Computed values

GaAl2B2As5 (space group R3m), Pb_Ga, 1 in every 4 substituted; r2SCAN+rVV10 (remark: doubtful: the moment doesn't fit the electron count, so bands are partly filled on this k-mesh); net spin moment of the cell 0.556 μB; largest spin moment on one atom 0.108 μB
IrPt2S6 (space group C2/m), sheet, 1 layer; rev-vdW-DF2; work function 5.92 eV
Ga4B2As5Sb (space group P3m1), neutral V_B (site 1 of 2), 36-atom cell, chemical potentials of the pure elements; MACE-MPA-0 (machine-learned potential); formation energy -0.05 eV
Sc3RuPt2 (space group P4/mmm), neutral V_Sc (14-fold site), 24-site supercell; HSE06 (remark: doubtful); density of states within about 0.4 eV of the Fermi level 0.277 states/eV per atom